Calculated properties

Fe1 Pt1 Sb2 Ti2 (I4̄2d) / DFT (r2SCAN) / elastic constant (C11) 249 GPa / elastic constant (C12) 113 GPa / elastic constant (C13) 105 GPa / elastic constant (C33) 250 GPa / elastic constant (C44) 70.0 GPa / elastic constant (C66) 61.1 GPa
SrCaMgP2 (Cmc21) / r2SCAN+rVV10 and r2SCAN / elastic constant (C44) 33.9 GPa / elastic constant (C55) 43.3 GPa / elastic constant (C66) 47.4 GPa
In1 Se3 Y1 (R3m) / r2SCAN+rVV10 and r2SCAN / elastic constant (C11) 75.9 GPa / elastic constant (C12) 31.1 GPa / elastic constant (C13) 19.4 GPa / elastic constant (C33) 49.5 GPa / elastic constant (C44) 10.8 GPa / elastic constant (C14) 0.3 GPa
Ge1 N4 Si1 Zn2 (I4̄) / DFT (r2SCAN) / elastic constant (C11) 300 GPa / elastic constant (C12) 144 GPa / elastic constant (C13) 162 GPa / elastic constant (C33) 288 GPa / elastic constant (C44) 165 GPa / elastic constant (C66) 151 GPa